{"formula": "polar o-Hf0.75Zr0.25O2 with 12.5% of the cations replaced by Al and 3.12% of the O sites left vacant as compensation", "case": "0 GPa, Hf21Zr7Al4O62 quasirandom supercell, single configuration", "xc": "DFT (PBEsol)", "ε_r^S (static, mean)": 25.6, "static dielectric constant along the long a axis at fixed strain": 20.3, "low-frequency dielectric constant along [010], clamped cell": 26.2, "ε_cc(0) at fixed strain, c being the polar axis": 30.4}
{"formula": "β-Si3N4(0001) (6.0 NH2/nm², 6.0 NH/nm²)", "case": "Al atom (in AlCl2; bonded to 2 Cl, and to 3 N of the surface) of the adsorbed product of the step N-H* + AlCl3 → N-AlCl2* + HCl, adsorbate coverage of 0.67 per nm²", "xc": "r2SCAN+rVV10", "remark": "the product may have lower forms", "length of the Al–Cl bond [angstrom]": 2.20, "shortest Al–N bond length to the surface [angstrom]": 1.85, "d_max(Al–N_surf) [angstrom]": 2.18, "vertical distance above the highest heavy atom of the adsorbate-free surface [angstrom]": 0.2}
{"formula": "SiO2 on Si0.75Ge0.25(001) biaxially strained to the Si lattice constant", "case": "O atom (bonded to 2 Si at 1.59 to 1.74 Å with an angle of 125°; 3.4 Å from the defect's centre; 1.4 Å into the amorphous SiO2 from the interface) at an O vacancy with added F (charge -1; 3.8 Å into the amorphous SiO2 from the interface) in a stack", "xc": "PBEsol ΔSCF on HSE06 geometries", "remark": "atoms' shifts narrowly missed their lab check; one small model of the interface; the alloy is an ordered stand-in", "O 1s chemical shift relative to the same atom in the absence of the defect [eV]": -1.09, "O 1s binding-energy shift excluding final-state screening, vs. the same atom with no defect [eV]": -0.74, "final-state contribution to the O 1s core-level shift relative to the same atom without the defect [eV]": -0.35}
{"formula": "SiO2", "sg": "P3_121", "case": "α-quartz structure, uniaxial strain perpendicular to the (11-20) plane, in-plane lattice parameters fixed", "xc": "r2SCAN meta-GGA", "small-strain constrained modulus [GPa]": 85.0}
{"formula": "gaseous RuO(NH2NH)F3", "xc": "ωB97X-D3(BJ)", "permanent dipole moment [D]": 4.75}
{"formula": "low-k OSG hydrolysis in water with NH3 assisting (cluster Si(CH3)(OH)2-OSiH3, Si-O bond broken)", "case": "with 3 extra explicit water molecules and 1 M etchant, via an associative route", "xc": "PBE0-D3(BJ)/SMD//B3LYP-D4", "remark": "this method missed its lab check; the change with temperature is unreliable", "log10 of the Eyring rate constant per bond (s⁻¹) at 80 °C and 1 M etchant": 1.2}
{"formula": "reaction 3 RhF6(g) + 17/4 Si2H6(g) → Rh3Si4(s) + 9/2 SiF4(g) + 51/4 H2(g)", "xc": "rev-vdW-DF2", "remark": "this method missed its lab check, putting depositions too far uphill", "reaction energy without zero-point or thermal corrections [eV]": -51.17, "thermodynamic driving force as ΔG of reaction at 200 °C, each gas at 1 bar [eV]": -56.23, "thermodynamic driving force as ΔG of reaction at 300 °C, each gas at 1 bar [eV]": -57.19, "thermodynamic driving force as ΔG of reaction at 400 °C, each gas at 1 bar [eV]": -58.17}
{"formula": "(Zn, Zr) co-doped layered hexagonal GaN with 16.7% Zn and 16.7% Zr on the cation sites, layers held flat", "case": "0 GPa, Ga32Zn8Zr8N48 quasirandom supercell, single configuration", "xc": "DFT (PBEsol)", "remark": "the same calculation in HSE06 missed its lab check", "calculated energy band gap (counting any defect levels) [eV]": 1.0}
{"formula": "substrate-free ZrO2 film with a thickness of 3 cation layers, cut parallel to the (001) plane of the polar Pca21 crystal", "case": "polarization along c, per 27 Å² cell: 2 H2O on each side, 1 H⁺ removed from the positive side and added to the negative side", "xc": "r2SCAN on r2SCAN+rVV10 geometries", "remark": "not checked against measurements", "surface formation energy (mean of both faces, relative to the crystal and free H2O at 0 K) [J/m²]": -0.2, "energy measured from the monoclinic (P21/c) bulk and a reservoir of free H2O at 0 K [meV per cation]": -75.8, "energy of the uncleaved crystal above the bulk monoclinic phase (space group P21/c) [meV per cation]": 50.0}
{"formula": "otherwise clean Si(001)-2×1", "case": "reaction PH2* → PH* + H* (decomposition of an adsorbed fragment; the group's H moves to a surface Si atom that is two bonds from its site, and its P atom bonds to a surface Si atom that is two bonds from its site) at the two atoms of one dimer (Si-PH2 and Ge-H), 2.36 nm² cell", "xc": "transition-state theory on rev-vdW-DF2//r2SCAN+rVV10", "remark": "r2SCAN+rVV10 missed its lab check on barriers; a bare dimer is flat rather than buckled in some state; a spin crossing wasn't calculated; its electronic state is in doubt", "log10[k(400 °C)/s⁻¹]": 4.2, "log10[k(600 °C)/s⁻¹]": 6.2, "log10[k(800 °C)/s⁻¹]": 7.4, "log10[k(1000 °C)/s⁻¹]": 8.3}
{"formula": "gaseous AlMe2Et", "case": "name: ethyldimethylaluminium", "xc": "r2SCAN-D4//ωB97X-D3(BJ)", "remark": "not checked against measurements; the ion is at best metastable", "EA_adiab [eV]": 0.09, "vertical photodetachment energy of the anion [eV]": 0.79}
{"formula": "OH-terminated a-Al2O3 (rearranged) after substitution of Cl for 0.9 OH per nm²", "case": "A = 1.11 nm² per surface cell", "xc": "HSE06//r2SCAN+rVV10", "remark": "one patch of a glass that a learned potential made", "change in the vacuum level from the unmodified surface, with potentials aligned deep in the slab [eV]": 0.31}
{"formula": "polar o-Hf0.5Zr0.5O2 with 6.25% of the cations replaced by La and 1.56% of the O sites left vacant as compensation", "case": "(001) film, -1% biaxial strain, Hf15Zr15La2O63 SQS cell, homogeneous polarization switching with polar and spacer layers interchanged", "xc": "r2SCAN+rVV10", "remark": "not checked against measurements", "energy barrier for polarization reversal [meV per formula unit]": 59.3, "energy of the switched state relative to the initial state, with the dopant sites unchanged [meV per formula unit]": 36.6, "spontaneous polarization P_s (half the switched charge along c) [μC/cm2]": 50.1}
{"formula": "gas-phase reaction Ir(acac)(cod) → Ir(acac) + cod", "case": "acac: acetylacetonato, cod: 1,5-cyclooctadiene", "xc": "r2SCAN-D4//PBE0-D3(BJ)", "remark": "not checked against measurements", "ΔH_diss(298 K) of the bond [kJ mol⁻¹]": 494.8}
{"formula": "5-layer stack of WS2 in AbA BcB CbC BcB CaC stacking", "case": "sites labeled bottom to top, uppercase for anions and lowercase for cations", "xc": "DFT-LDA", "remark": "not checked against measurements", "absolute VBM position (referenced to the vacuum above) [eV]": -5.368, "conduction-band minimum (CBM) measured from the upper-surface vacuum level [eV]": -4.428}
{"formula": "O2 on the Si-terminated (021) facet of TiSi2 in the C49 structure (axis convention a < c < b)", "xc": "r2SCAN+rVV10//rev-vdW-DF2", "remark": "the same calculation in rev-vdW-DF2 missed its lab check; some starts fell apart, so it may be short-lived", "ΔE_ads (negative for stable adsorption) [eV]": -2.74, "formation energy relative to H2O(g) and H2(g) [eV]": 2.23}